DFT results

We ran transition-state theory on HSE06-D3(BJ)//r2SCAN+rVV10 on the reaction O-Ru(C5H5)* + N2H4 → O-Ru(NHNH2)* + CpH (co-reactant's ligand exchange; following O-H* + RuCp2 → O-Ru(C5H5)* + CpH; the grafted Ru is bonded to one O and one OH of the surface) on α-cristobalite SiO2(101) terminated by 4.9 non-geminal single silanol groups per nm² (periodic surface cell, 1.63 nm²) (remark: r2SCAN+rVV10 missed its lab check on barriers; a spin crossing wasn't calculated; the products lie above the transition state) and found that its log10 of the reaction rate per free site in s⁻¹ from the gas at 1 Torr and 400 °C is 2.0, its lg(k/s⁻¹), adsorbed state → TS, at 100 °C is -5.1, its lg(k/s⁻¹), adsorbed state → TS, at 200 °C is -1.1, its lg(k/s⁻¹), adsorbed state → TS, at 300 °C is 1.4 and its lg(k/s⁻¹), adsorbed state → TS, at 400 °C is 3.2.
We ran r2SCAN with half a core hole on an O atom (neighbours Ga at 1.93 Å (which has 4 O), In at 2.10 Å (5 O), Zn at 2.23 Å (4 O), In at 2.28 Å (5 O)) in InGaZnO4 in a low-density amorphous state at 5.24 g/cm³ (defect-free quenched configuration #4, spectral broadening 1 eV, measured ZnO peak used as the energy calibration standard) (remark: not checked against measurements; a learned potential made the glass) and found that its O K-edge absorption cross section at the 1st of 4 peaks is 1.24 Mb, its O K-edge absorption cross section at the 2nd of 4 peaks is 0.96 Mb, its absolute height of the 3rd of 4 oxygen K-edge absorption peaks is 0.72 Mb and its absolute height of the 4th of 4 oxygen K-edge XAS peaks is 0.70 Mb.
When a free-standing 1.77 nm thick (001) film of NbAs (niobium arsenide) in I41md, tetragonal (non-symmetric slab, 12 layers of atoms, niobium-terminated upper face decorated with ordered hydrogen adatoms (8.3 nm⁻²), at 300 K, current parallel to the more resistive <100> axis in the film plane) is calculated with RPBE on rescaled r2SCAN geometries (remark: not checked against measurements; functionals differ widely on its moments), the ballistic conductance normalised to width is 6.28 G₀/nm, the ballistic electrical conductance divided by cross-section area is 0.273 ×10¹⁵ S/m², the ballistic G/A as a fraction of the bulk value is 5.11, the fraction of bulk conductivity at the same constant scattering time is 3.31 and the ballistic conductance relative to the clean film along the same crystal direction is 1.01.
When Mo(C6H6)2 adsorbed on a full inhibitor layer of acetic acid (bound by AcOH + NH2* → C2H3O2* + NH3; 4.3 per nm²), less one molecule per cell, on a-Si3N4 surface bearing 4.3 NH2 groups and 4.3 NH groups per nm² (simulation cell cross-section 1.16 nm²) is calculated with optB88-vdW//r2SCAN+rVV10 (remark: not checked against measurements; a structure isn't fully relaxed; one patch of a glass that a learned potential made; the slab has a lower form), the adsorption energy for molecular (undissociated) adsorption, negative if favourable is -1.03 eV.
We ran r2SCAN meta-GGA on the complex formed by an O interstitial defect and a Li interstitial defect in Si (silicon) (charge +1, Cs symmetry, local vibrational mode: the 4th highest of 4, mostly of atoms other than the defect's O and Li) and found that its harmonic frequency is 525 cm-1 and its harmonic wavenumber ν̃ of the ⁶Li-labeled defect (⁶Li replacing ⁷Li) is 527 cm-1.
We ran TASK on r2SCAN geometries on Ge (Fd-3m) doped with 0.463 at.% substitutional N (2.0×10²⁰ cm⁻³) (non-SOC calculation, ordered array of neutral impurities, host at its undoped r2SCAN lattice constants, conduction band edge defined at L) (remark: not checked against measurements; one dopant per cell can't show mixed charge states) and found that its number of delocalized host-band carriers per dopant atom is 0.00.
We ran ωB97M-V//r2SCAN+rVV10 on the ligand transfer O* + SO2Cl2 → O-SO2Cl* + Cl*, which hands Cl to a top Ti atom (originally bonded to 5 O) on clean TiO2(110) (rutile) (1.15 nm^2 surface supercell) (remark: not checked against measurements; sensitive to the slab's thickness) and found that its adsorption energy before reaction (negative if bound) is -1.10 eV and its reaction energy with the separated reactants as the zero of energy is -2.53 eV.
When polar orthorhombic (Pca21) HfO2 with Gd on 3.12% of the cation sites and Ta on 3.12% of the cation sites (unstressed, one Hf30GdTaO64 SQS, uniform polarization inversion, SA-type oxygen displacement across the cation planes, Pbcm structure on the path) is calculated with r2SCAN meta-GGA (remark: not checked against measurements), the ΔEsw (switching barrier) is 176.7 meV per formula unit, the E_reversed − E_initial (dopants fixed in place) is 0.4 meV per formula unit and the ½ΔP on switching, c-axis component is 69.3 μC/cm2.
When an As interstitial defect in bixbyite indium oxide in Ia-3, cubic is calculated with r2SCAN with HSE06 band edges (remark: a lower state may be missing), the maximum stable charge state is 5 e and the lower limit of the stable charge states is 0.00 e.
When substitutional Ga on the Hf site in ordered Hf0.5Zr0.5O2 in Pc, monoclinic (spin state with total moment 2 μB for defect charge +1 and 1 μB for defect charge 0, metastable form of the defect at charge 0) is calculated with HISS (remark: the same atoms are lower as another defect; such values missed their lab check), the emission FWHM at 0 K for electron capture in charge state +1 is 0.53 eV.
When a (001)-oriented SrVO3/P4mm-PbTiO3/SrVO3 heterostructure with VO2-terminated electrodes under short-circuit boundary conditions (17 cation planes thick, ending in PbO, cubic perovskite SrVO3 strained to fit the film, abrupt single-domain model, at the interface that the polarization points away from) is calculated with r2SCAN+rVV10 (remark: not checked against measurements), the interface distance d from the film's terminal cations to the electrode's first atomic layer is 2.19 Å, the corrugation of the electrode plane nearest the film is 0.12 Å, the QTAIM charge per unit area on the closer half of the electrode is 0.46 e/nm², the mean Bader charge on the outermost oxygen atoms of the film is -1.13 e and the maximum height of the film's O atoms above its outermost cation plane is 0.34 Å.
When a single Ag adatom on bare α-Al2O3(0001) is calculated with HSE06+D3(BJ)//r2SCAN+rVV10 (remark: the same calculation in r2SCAN+rVV10 missed its lab check on metal adatoms), the Ead, free-atom reference (negative for exothermic adsorption) is -0.751 eV.
When tetrakis(ethylmethylamido)hafnium adsorbed on amorphous Ta2O5 with 4.7 OH per nm² (1.27 nm² cell) is calculated with transition-state theory on r2SCAN+rVV10 (remark: not checked against measurements; crowded by its periodic images; one patch of a glass that a learned potential made; the slab has a lower form), the kB T² d ln k_des/dT for molecular desorption at 250 °C is 1.96 eV, the log10 of the frequency factor for molecular desorption in s⁻¹ at 250 °C is 22.3, the log10[k_des,mol (s⁻¹)] at 150 °C is -1.1, the log10[k_des,mol (s⁻¹)] at 250 °C is 3.4, the log10[k_des,mol (s⁻¹)] at 350 °C is 6.4 and the log10[k_des,mol (s⁻¹)] at 450 °C is 8.6.
When gaseous AlMe2(Me-amd)⁻ (doublet, anion of: (N,N'-dimethylacetamidinato)dimethylaluminium) is calculated with ωB97X-D3(BJ) (remark: the ion is at best metastable), the vibrational zero-point energy is 5.421 eV.
We ran HSE06 hybrid DFT on an added N atom (bonded to 3 Al at 1.82 to 2.00 Å and 1 In at 2.16 Å; 2.6 Å into the amorphous Al2O3 from the interface) at an O vacancy with added N (charge -1; 2.6 Å into the amorphous Al2O3 from the interface) in a stack of amorphous InGaZnO4 with an amorphous Al2O3 overlayer (remark: one small model of the interface; includes a wider rearrangement of the stack) and found that its q_N (IAO, ground state) is -1.10 e.
We ran optB88-vdW//r2SCAN+rVV10 on the reaction Hf(MeCp)2Me(OMe) → Hf(MeCp)2(OMe)* + Me* (Hf(MeCp)2Me(OMe) = methoxo(methyl)bis(methylcyclopentadienyl)hafnium) at a full inhibitor layer of aniline (bound by aniline → C6H6N* + ½ H2; 5.4 per nm²), less one molecule per cell, on bare Cu(111) (1.48 nm² cell) (remark: not checked against measurements; a lower path may exist; a surface atom is drawn up, over an unknown barrier; from a constrained structure, not a true saddle) and found that its energy of the transition state with respect to the separated reactants is 1.48 eV, its Ea from the adsorbed state is 2.32 eV and its ΔE‡ shift of the TS level by the inhibitor (inhibited − uninhibited, best site on each) is 1.88 eV.
When an O atom (bonded to 1 In and 2 Ga; 3.39 Å from the defect) at interstitial H (charge +1; as a hydroxyl; nearest metals Ga at 2.4 Å, Ga at 2.5 Å, Ga at 2.6 Å, Ga at 2.6 Å and In at 2.7 Å) in amorphous In-Ga-Zn-O (In:Ga:Zn = 1:4:1) is calculated with LAK on r2SCAN geometries (remark: such values missed their lab check; a learned potential made the glass; the sign means little, as η is near 1), the ¹⁷O quadrupolar coupling constant C_Q is 4.04 MHz.
We ran ωB97X-D3(BJ) on gaseous H2 (name: hydrogen) and found that its H-H internuclear distance is 0.744 Å.
We ran r2SCAN meta-GGA on MoB (molybdenum monoboride) in I41/amd, tetragonal (r²SCAN geometry) and found that its ⟨vF⟩ is 6.56 ×10⁵ m/s.
We ran ωB97X-D3(BJ) on gaseous CrO2I2⁺ (doublet, rearranged, cation of: diiododioxochromium) and found that its vibrational zero-point energy is 0.222 eV, its lowest vibrational frequency in the harmonic approximation is 76 cm-1 and its maximum harmonic wavenumber ν̃_max is 1138 cm-1.
We ran optB88-vdW//rev-vdW-DF2 on the reaction NH* + O* → OH* + N* on Rh(211) (remark: the same calculation in rev-vdW-DF2 missed its lab check) and found that its reaction barrier referenced to the separately adsorbed reactants is 0.59 eV.
When intact adsorbed MeCHO on Ru(0001) (clean surface) (surface concentration Γ = 0.99 nm⁻²) is calculated with r2SCAN on r2SCAN+rVV10 geometries (remark: at best metastable, as a reacted form is lower), the WF after adsorption is 4.57 eV.
When SF4/(2×2)-O/Ir(111) with a quarter monolayer of fcc-site O (molecular adsorption, coverage 0.98 nm⁻²) is calculated with r2SCAN+rVV10 (remark: at best metastable, as a reacted form is lower in r2SCAN+rVV10), the net atoms-in-molecules (Bader) charge on the adsorbate is -0.09 e and the change in work function on adsorption (ΔΦ) is -0.05 eV.
We ran r2SCAN on r2SCAN+rVV10 geometries on an Al atom (in C4H10AlO; bonded to O and C, and to 2 Mo of the surface) of reacted AlMe2(OiPr) (split into C4H10AlO (on Mo) and CH3 (on Mo)) on Mo(110) (clean surface) (surface concentration Γ = 0.89 nm⁻²) (remark: other products may be lower) and found that its ground-state q_Bader(Al) is 1.59 e, its Bader atomic charge q(Al) in the core-hole final state, hole charge counted is 0.86 e and its extra electrons in the adsorbate's Bader volumes with the core hole relative to the ground state (overestimate of charge transfer) is 1.56.